Calculated properties

Task: estimate the HSE12 result for LuAlTa2O8 (space group Imm2) (on the lattice of ScAlTa2O8).
Answer: calculated E$_{g}$ (direct) 4.959 eV